Calculated properties

With r²SCAN+rVV10, we obtain for an uncharged 180° domain wall in an SnS-type monolayer of PbSnSe2 (Sn and Se above, Pb and Se below) (started on a row with an upper metal, two walls per 10 cells) (remark: not checked against measurements; the wall may be at a saddle, and functionals differ widely) a domain wall energy (negative if stripe domains are favored) of 15.25 meV/Å, a w_DW from the steepest inter-row gradient of 9.8 Å and a peak polar displacement between the walls normalised to that of the uniformly polarised layer of 0.94.

Calculations on the reactant complex of the gas-phase silylation IrCl3 + SiH2Cl2 → Ir(SiHCl2)Cl2 + HCl (triplet) with ωB97M-V//ωB97X-D3(BJ) (remark: not checked against measurements; strong spin-orbit coupling is left out) yield a H − H(separated reactants) at 298 K of -94.3 kJ/mol.

With ωB97M-V/SMD//B3LYP-D4, we obtain for the aqueous cleavage of the Si-Br bond of Si(SiH3)3-Br (a cluster model of silicon after a halogen's etch) by HF2⁻ (2 further explicit waters, etchant at 1 mol/L, associative path) (remark: this method missed its lab check; no saddle was found, so a constrained structure stands in for it) a Gibbs free energy of the first transition state (Si-F bond formation) relative to the separated reactants at 25 °C of 28.9 kJ/mol and a ΔG_TS2 relative to the free reactants (Si-Br breaking, T = 25 °C) of -22.0 kJ/mol.

Calculations on a surface Ru atom (bonded to O and 9 Ru, and to N of the adsorbate; 1.0 Å below the adsorbate-free surface's top heavy atom; one of 2 alike) beside intact adsorbed Mo(NtBu)2(NMe2)2 on Ru(0001) with a quarter monolayer of atomic oxygen adsorbed at hcp hollows in a (2×2) arrangement (coverage 0.57 per nm²) with RPBE ΔSCF on r²SCAN+rVV10 geometries (remark: its lab check passed, but had no case like this) yield a Ru 3d5/2 binding energy (referenced to the Fermi level, calibrated to one measured line) of 280.12 eV and a Ru 3d5/2 core-level shift with respect to the substrate line of 0.12 eV.

Calculations on the Ga_As substitutional defect near the Al2O3/In0.5Ga0.5As(001) interface (cation-terminated In0.5Ga0.5As face) (7.9 Å into the In0.5Ga0.5As from interface 2, the lower cation-terminated (001) face of In0.5Ga0.5As against Al2O3, at a site bonded to 2 Ga + 2 In) with HSE06 hybrid DFT (remark: one site in one model; one charge is only metastable; not converged with the cell's size; this method missed its lab check) yield a position of the vertical +2 → +1 level above the top of the valence band of In0.5Ga0.5As of -0.09 eV, an E_rel (q: +2 → +1, after the vertical transition) of 0.23 eV and an offset ΔQ of the potential energy minima in the configuration coordinate diagram, +2/+1 of 3.5 amu^½ Å.

Calculations on an O atom (bonded to 3 In and 1 Zn; 2.90 Å from the defect) at an O vacancy holding one H (charge +1; as H on metal; the missing O was bonded to 4 In; nearest metals In at 2.0 Å, In at 2.3 Å, In at 2.5 Å, In at 2.9 Å and Zn at 3.4 Å) in amorphous InZnO_x (In/Zn = 5/1) with r2SCAN meta-GGA (remark: such values missed their lab check; a learned potential made the glass) yield a ¹⁷O C_Q of -2.03 MHz and an EFG tensor asymmetry of 0.65.

With r²SCAN+rVV10, we obtain for the reaction Mg-O-H* + Zr(NMe2)4 → Mg-O-Zr(NMe2)3* + HNMe2 (next cycle's ligand exchange; following O-H* + MgCp2 → O-Mg(C5H5)* + CpH and then O-Mg(C5H5)* + H2O → O-Mg(OH)* + CpH; the grafted Mg is bonded to two O and one OH of the surface) on α-cristobalite SiO2(101) with a single-silanol surface concentration of 4.9 × 10¹⁴ cm⁻² (1.63 nm² cell) (remark: the starting surface has a lower form) a saddle-point distance R(H···N) of the bond formed in the reaction of 1.48 Å, a saddle-point distance R(Zr···O) of the bond formed in the reaction of 2.14 Å, a saddle-point distance R(O···H) of the bond broken in the reaction of 1.10 Å, a saddle-point distance R(Zr···N) of the bond broken in the reaction of 2.24 Å and a lower bound on the magnitude of the unstable-mode frequency at the transition state of 491 1/cm.

Calculations on Be on Hf's site in HfSiO4 (space group I41/amd) with DD-RSH-CAM (remark: a charge may not be stable) yield an E(0/−1) - E_VBM of 2.52 eV, an E_CBM - E(0/−1) of 6.37 eV, an E(−1/−2) - E_VBM of 2.73 eV and an E_CBM - E(−1/−2) of 6.16 eV.

Calculations on P trapped at a vacancy of Al in Mo3Al (space group Pm-3n) (P next to 12 Mo) with r2SCAN meta-GGA yield a Bader charge on P of -1.11 e and a Bader atomic volume of phosphorus of 16.1 Å^3.

Calculations on an N atom (bonded to N and C, and to Si of the surface) of intact adsorbed benzotriazole on CoSi2(111) (bare, Si-Co-Si termination) (coverage 0.91 per nm²) with RPBE ΔSCF on r²SCAN+rVV10 geometries (remark: its lab check passed, but had no case like this) yield a N 1s binding energy (referenced to the Fermi level, calibrated to one measured line) of 399.95 eV.

With r²SCAN+rVV10, we obtain for a top Al atom (originally bonded to 5 F) carrying 1 CO on amorphous AlF3 (1.39 nm² cell) (remark: a state may be metastable; one site of one small amorphous model) an atomic charge of Al from Bader analysis of 2.63 e, an overall QTAIM (Bader) charge of the ligands of 0.01 e, an outward displacement Δz of the aluminum atom of 0.11 Å, a length of the shortest bond between Al and a surface atom of 1.78 Å and a number of surface bonds retained by the Al atom of 3.

With rev-vdW-DF2//r²SCAN+rVV10, we obtain for the reaction Sn(C2H5)3* + F* + Zn(C2H5)2(g) → Sn(C2H5)4* + ZnF(C2H5)(g) at a top Sn atom (originally bonded to 6 F) on SnF4(001) (1.65 nm² cell) (remark: not checked against measurements; a ligand is more a radical than an anion; a state is an ion pair, not a neutral adsorbed molecule; a state may be metastable; its electronic state is in doubt) a ligand uptake energy (negative = exothermic) of 1.03 eV.

Calculations on tantalum at the carbon position in silicon carbodiimide nitride (space group Aea2) with r2SCAN meta-GGA yield a tantalum Bader net charge at a total defect charge of +2 of 2.51 e, a tantalum Bader net charge at a total defect charge of +1 of 2.42 e, a tantalum Bader net charge at a total defect charge of 0 of 2.40 e, a tantalum Bader net charge at a total defect charge of -1 of 2.41 e, a tantalum Bader net charge at a total defect charge of -2 of 2.41 e and a tantalum Bader net charge at a total defect charge of -3 of 2.37 e.

Calculations on an O atom (bonded to 5 In at 2.23 to 2.56 Å) in amorphous InGaO_x (In/Ga = 3/1) (defect-free, quenched sample 5) with HSE06 on r²SCAN geometries (remark: such values missed their lab check; a learned potential made the glass) yield a ¹⁷O C_Q of -1.40 MHz.

Calculations on N_i near the a-SiO2/a-InGaZnO4 interface (1.8 Å into the amorphous InGaZnO4 from interface 2, bonded to 1 Ga + 2 O at charge +3, bonded to 1 In + 1 O + 1 Si + 1 Zn at charge -1) with TASK (remark: one site in one model; the same calculation in HSE06 missed its lab check) yield a +1/0 CTL referenced to the VBM of amorphous InGaZnO4 of 1.32 eV.

Calculations on the hydrogen interstitial in rhombohedral antimony tritelluride with HSE06 hybrid DFT (remark: an unsure finite-size correction; a lower state may be missing; spin-orbit coupling matters here, and is left out; this method missed its lab check) yield an E(+1/−1) - E_VBM of 0.13 eV.

Calculations on F on O's site next to La on Zr's site in monoclinic ZrO2 (space group P21/c) (charge +1, spin 1/2, on the O site with 3 Zr at a mean 2.09 Å, about C1 symmetry, nucleus: Zr with 7 O at 2.03 to 2.47 Å, 2.06 Å from the atom with the most spin) with PBEsol on HSE06 geometries (remark: a lower, rearranged state exists; the isotropic part is numerically unsure by about 3 MHz; the isotropic part lacks core polarization) yield an a_iso(⁹¹Zr) of 9.11 MHz.

With r²SCAN+rVV10, we obtain for orthorhombic Pca2₁ Hf0.5Zr0.5O2 ((101) film at +1% biaxial strain, one quasi-random Hf16Zr16O64 cell, uniform polarization reversal with the polar and spacer layers swapping roles) (remark: not checked against measurements) a switched charge density along c divided by two (P_s) of 51.3 μC/cm2 and an out-of-plane P_s of 36.6 μC/cm2.

With r2SCAN meta-GGA, we obtain for an O atom (bonded to 3 Ga; 1.97 Å from the defect) at an O vacancy with one H 3.0 Å away (charge -1; as H on metal; the missing O was bonded to 3 Ga; the metals nearest to the vacant site are Ga at 1.0 Å, Ga at 1.8 Å, Ga at 2.5 Å, Ga at 3.0 Å and Ga at 3.2 Å) in amorphous Ga2O3 (a-Ga2O3) (remark: not checked against measurements; a learned potential made the glass; metals trap two of the electrons; includes a lasting rearrangement of the glass; without the cell's charged background, about 0.2 eV higher per unit of positive charge; with the core hole its sign may differ) an initial-state oxygen 1s core-electron binding energy minus its mean value in the film without defects of -0.24 eV and an initial-state contribution to the O 1s binding energy shift, referenced to the same atom with no defect present of 0.43 eV.

With harmonic transition-state theory on r²SCAN+rVV10//rev-vdW-DF2, we obtain for the reaction Al(N(CH3)2)3* → Al(N(CH3)2)2* + N(CH3)2* on Al-terminated NiAl(100) (remark: the same calculation in rev-vdW-DF2 missed its lab check on barriers) a log₁₀ of the forward rate constant k_f (s⁻¹) at 200 °C of 5.7, a log₁₀ of the forward rate constant k_f (s⁻¹) at 300 °C of 7.1, a log₁₀ of the forward rate constant k_f (s⁻¹) at 400 °C of 8.0, a log10 of the site-normalized backward rate constant in s⁻¹ at unit coverages, 300 °C of 4.4 and a log10 of the probability of reaction per surface impingement from the gas at 300 °C of 0.0.

With B2GP-PLYP-D3(BJ)//ωB97X-D3(BJ), we obtain for the gas-phase dissociation Mg(SiMe3)Cl → Mg(SiMe3) + Cl (remark: not checked against measurements) a bond dissociation energy at 0 K of 4.82 eV.

With r²SCAN molecular dynamics, we obtain for the recoil ejection of HfF4 from the surface of fluorinated monoclinic HfO2(-111), with 18.3 F per nm², then modified (O replaced by 2 F: 2.3 per nm²) (kick along the outward normal to the group HfF4 as a whole with ligands that it shared with its neighbours, which has 3 Hf-F and 2 F-Hf bonds to the surface and whose Hf lies 1.52 Å below the highest atom, 1.31 nm² cell at 0 K, one trajectory after a recoil of 10.42 eV) (remark: may be off, as the trajectory didn't conserve energy well) a kinetic energy of the HfF4 centre-of-mass motion normal to the surface after 286.74 fs of 0.30 eV, a kinetic energy of the HfF4 centre-of-mass motion normal to the surface after 398.74 fs of 0.27 eV and a kinetic energy of the HfF4 centre-of-mass motion normal to the surface after 436.27 fs of 0.35 eV.

Calculations on vanadium trialuminide (space group I4/mmm) (D022 structure, in shear on (001) along [110], other stresses relaxed) with r2SCAN meta-GGA (remark: run without spin, though a magnetic state lies lower at the highest stress; past the first instability in r2SCAN) yield a min. phonon freq. (21% shear strain, small-supercell q-points, excl. Γ acoustic modes, imaginary if < 0) of -1.94 THz.

With LAK on r²SCAN geometries, we obtain for a hydroxyl's O at interstitial H (charge +1) in a-InGaZnO (In:Ga:Zn = 2:3:1) (remark: such values missed their lab check; a learned potential made the glass; some sites aren't minima in HSE06; some sites include a lasting rearrangement of the glass) a ⟨abs(C_Q)⟩ of ¹⁷O over 6 sites bonded to 3 In of 5.45 MHz, a site-averaged magnitude of C_Q for ¹⁷O coordinated to 1 In and 1 Ga (9 sites) of 6.32 MHz, a site-averaged magnitude of C_Q for ¹⁷O coordinated to 1 In and 2 Ga (3 sites) of 4.94 MHz and an average absolute quadrupolar coupling constant C_Q of O-17, 4 sites bonded to 1 In, 1 Ga and 1 Zn of 5.54 MHz.

With GGA-PBEsol, we obtain for the band of the antisymmetric N-H stretch of weakly hydrogen-bonded NH2 bonded to Si (3 modes per cell) at the reacting site before the step N-H* + Ru(EtCp)(dmpd) → N-Ru(EtCp)* + Hdmpd (dmpd = 2,4-dimethylpentadienyl) on β-Si3N4(0001) with NH2 and NH coverages of 6.0 and 6.0 nm⁻² (1.5 nm² cell) (remark: not checked against measurements; rough, from few k-points) an in-plane infrared intensity I_x + I_y per cell of 110 km/mol.

Calculations on the reaction AlH(N(CH3)3)* → Al(N(CH3)3)* + H* on Al/Cu-terminated η2-CuAl(001) (axes b < c < a) with harmonic transition-state theory on rev-vdW-DF2 (remark: this method missed its lab check on barriers) yield a log₁₀ of the forward rate constant k_f (s⁻¹) at 200 °C of 6.8, a log₁₀ of the forward rate constant k_f (s⁻¹) at 300 °C of 7.9, a log₁₀ of the forward rate constant k_f (s⁻¹) at 400 °C of 8.7 and a log10 of the site-normalized backward rate constant in s⁻¹ at unit coverages, 300 °C of 9.0.

With DD-r²SCAN, we obtain for the silicon-silicon pair (Si_B–Si_B) in cubic boron nitride (in its lowest form at each charge) (remark: not checked against measurements) a defect relaxation volume for q = 0 of 14.3 Å^3, a lowest (most negative or least positive) strain derivative of the formation energy among defect orientations, (001) biaxial tension, q = 0 of -601 meV/%, a maximum dE_f/dε over defect orientations for biaxial tensile strain in the (001) plane, charge state 0 of -526 meV/%, a strain derivative of the defect formation energy for uniaxial stress along [110] (tensile strain positive), charge state 0, minimum over defect orientations of -328 meV/% and a strain derivative of the defect formation energy for uniaxial stress along [110] (tensile strain positive), charge state 0, maximum over defect orientations of -202 meV/%.

With r²SCAN+rVV10, we obtain for the reaction SiH3* + H* → SiH4(g) (recombinative desorption) at two neighbouring top atoms (In-SiH3 and In-H) on H-terminated InN(0001) apart from the reaction site (H on three top atoms in four, 1.30 nm² cell) (remark: not checked against measurements) a reaction energy to the separated products of 1.15 eV.

Calculations on S migration by the interstitial mechanism in PtAl2 (space group Fm-3m) (at rest S takes a site of Pt and pushes that atom out) with PBEsol + harmonic transition-state theory on rescaled r²SCAN geometries and vibrations (remark: not checked against measurements; the lowest interstitial has a host atom off its site, which may take a high barrier to reach; in the undisturbed crystal it would dissolve less, bind to vacancies much more strongly and perhaps move faster) yield a log₁₀ D (D in m²/s) at 100 °C of -38.3, a log₁₀ D (D in m²/s) at 400 °C of -24.3, a log₁₀ D (D in m²/s) at 800 °C of -17.9, an activation energy for diffusion from the Arrhenius slope at 400 °C of 2.32 eV and a log10 D_0 (D_0 in m²/s, T = 400 °C) of -7.0.

With PBEsol on r²SCAN geometries, we obtain for Bi migration by the vacancy mechanism in CuAl2 (space group I4/mcm) (on Al's site, paired with a vacancy of Al) (remark: the same calculation in r2SCAN missed its lab check; an upper bound) an E_a for diffusion at constant c_v of 0.45 eV.

Calculations on C on O's site next to Zn on Al's site in α-Al2O3 (space group R-3c) (charge +2, spin 1/2, about C1 symmetry, nucleus: Al with 5 O at 1.84 to 1.99 Å and 1 C at 2.18 Å, 2.18 Å from the atom with the most spin) with r²SCAN on HSE06 geometries yield a ²⁷Al quadrupolar coupling constant of 4.96 MHz and a Voronoi atomic spin population ρ of 0.025 electrons.

With RPBE//rev-vdW-DF2, we obtain for the reaction Mo(CH2CHCHCH2)(CH2CHCCH2)* → Mo(CH2CHCHCH2)* + CH2CHCCH2* on Mo(110) precovered with 8.0 O per nm² (1.12 nm² cell) (remark: the layer rearranges into a higher form than its reference, and a lower one may exist; the clean surface was searched harder than the layer; DFT didn't follow the whole path; it binds differently on the clean surface) a TS energy shift, covered minus clean surface, gas-referenced of 2.53 eV.